(100)-oriented Pt₅Cu₄ surface (I4/mmm), 8.1 Å thick layer; MGGAC; near-Fermi-level density of states (DOS, window half-width ≈ 0.2 eV): 0.879 states/eV per atom
(001)-oriented BeP₂ surface (P4₁2₁2), 8.5 Å thick layer; DFT (r2SCAN); electron affinity χ: 4.13 eV
ScHf₃Te₈ (C2/m), neutral scandium self-interstitial, 24 atoms/cell; MS-PBEl; near-Fermi-level density of states (DOS, window half-width ≈ 0.4 eV): 0.257 states/eV per atom
Fr₉Bi₂Sb (Immm); DFT-PBEsol; average volume per atom: 50.8 A^3/atom
Y₅Rh₂Au (Fmmm), neutral gold-on-yttrium antisite defect (4-fold site), 32-site supercell, all Δμ = 0 relative to the elemental phases; hybrid DFT (HSE06) (remark: doubtful: it includes the strain energy of another functional's geometry); formation energy E_f: -0.89 eV
hexagonal perovskite Ba₅Ta₄O₁₅, cadmium on the tantalum site (3-fold site), 1 out of 4; DFT-PBEsol; calculated width of the largest electronic gap close to EF: 1.856 eV; calculated ε(lowest unoccupied) − ε(highest occupied): 0.255 eV; vs lab value: Ba5Ta4O15 (P-3m1): optical gap 4.06 eV (undoped)
VB₂F₈ (C2/m), neutral lithium interstitial defect, 33-site supercell, all Δμ = 0 relative to the elemental phases; rVV10; formation energy E_f: -0.70 eV
ordered InP₀.₈Sb₀.₂ (Imm2); MACE-MPA-0 (machine-learned potential); softest optical mode frequency at q = 0 (negative if unstable): 42.68 cm⁻¹
(0001)-oriented Ta₂W₃ surface (R3̄m), 13.9 Å thick layer; hybrid DFT (HSE06); E_vac − EF: 3.87 eV
Ta₄Mo₂RuCo (R3̄m), vanadium on the molybdenum site, 1 out of 8; DFT (r2SCAN) (remark: doubtful); lattice parameter a: 4.469 Å; c: 21.91 Å; average distance from the impurity site to the 8 nearest atoms: 2.722 Å; relative change in volume per atom: -0.538 %
ordered Ga₀.₆₂₅Al₀.₃₇₅As₀.₅Sb₀.₅ (Cm); DFT (r2SCAN); E_form: -0.35 eV/atom
Sr₂VN₃ (C2/c), titanium on the vanadium site, 1 out of 4; r2SCAN+D3(BJ)-ATM (remark: doubtful: it includes the strain energy of another functional's geometry); substitutional energy: 1.25 eV
Nb₁₂Fe₂PdRu (Fm3̄); SevenNet-l3i5 (machine-learned potential); mixing energy relative to Nb₆FeRu and Nb₆FePd in the Pm3̄ structure: -2.918 meV per atom
Mg₂MoPd₉ (P4/mmm); DFT (r2SCAN); lattice parameter a: 3.904 Å; c: 11.87 Å
φ-AgIn₂, aluminum on the indium site, 6.25% Al doping; AM05 (remark: doubtful: the k-mesh, or the interpolation on it, may be too coarse); near-Fermi-level density of states (DOS, window half-width ≈ 0.4 eV): 0.361 states/eV per atom
Ga₃Al₂BAs₆ (Cm); hybrid DFT (HSE06); calculated electronic band gap: 1.14 eV
(112̄0)-oriented Ti₂RhNiSb₂ surface (R3m), 8.4 Å thick layer; DFT-PBEsol; average nearest-neighbor distance: 2.486 Å; film thickness t from the outermost nuclear positions: 6.793 Å; min. internuclear distance: 2.381 Å
Ta₂NbMo₃ (P4/mmm), neutral molybdenum-on-niobium antisite defect, 24-site supercell, all Δμ = 0 relative to the elemental phases; DFT-PBEsol; formation energy E_f: 0.02 eV
HfSn₂S₃Se₃ (R3), sheet, number of layers: 3; r2SCAN+D3(BJ) (remark: doubtful); IP: 6.11 eV
HfZr₂S₃Se₃ (Cm); r2SCAN+D3(BJ); average volume per atom: 23.9 A^3/atom
ScSbO4 (P21/c); hybrid DFT (HSE06); lattice parameter a: 5.695 Å; lattice parameter b: 4.726 Å; c: 5.644 Å; calculated density: 5.431 g/cm³; average nearest-neighbor distance: 1.985 Å; lattice angle β of the conventional cell: 111.7 degrees
InNiBi (F-43m), Al substituting for Ni, 1 in 8; DFT (r2SCAN); near-Fermi-level density of states (DOS, window half-width ≈ 0.4 eV): 0.437 states/eV per atom
Cu3Ag3Al2 (Pmm2); DFT-PBEsol; average volume per atom: 14.2 A^3/atom
BaMo₆Te₈ (R3̄), neutral molybdenum vacancy, 30-site supercell, all Δμ = 0 relative to the elemental phases; hybrid DFT (HSE06) (remark: doubtful: it includes the strain energy of another functional's geometry); formation energy E_f: 2.32 eV
Na₂GeO₃ (Cm), neutral oxygen self-interstitial, 36-site supercell, all Δμ = 0 relative to the elemental phases; SevenNet-0 (machine-learned potential); formation energy E_f: 1.44 eV
CsBeCl₃ (C2/m); DFT-PBEsol; εs: 5.6
Ni5Ga4Al (P4/mmm), (110) surface, 8.2 Å film; hybrid DFT (HSE06); E_vac − EF: 4.84 eV
WAl₅ (P6₃22), lead on the tungsten site, 1 out of 8; r2SCAN+rVV10; near-Fermi-level density of states (DOS, window half-width ≈ 0.4 eV): 0.288 states/eV per atom
Sr₃NiAg (P1̄), neutral nickel vacancy, 30-site supercell, all Δμ = 0 relative to the elemental phases; vdW-DF2 (remark: doubtful: it includes the strain energy of another functional's geometry); formation energy E_f: 0.53 eV
(112̄0)-oriented RbNdS₂ surface (R3̄m), 4.1 Å thick layer; DFT-PBEsol; maximum site-projected spin moment: 2.886 Bohr magnetons
ordered W₀.₂₅Mo₀.₇₅S₀.₅Te₁.₅ (Pm); HSE06+D3(BJ); near-Fermi-level density of states (DOS, window half-width ≈ 0.4 eV): 0.210 states/eV per atom
Ba₂SrPd₄Sn₃ (P4̄m2), neutral tin vacancy (5-fold site), 30-site supercell, all Δμ = 0 relative to the elemental phases; DFT-PBEsol; formation energy E_f: 2.53 eV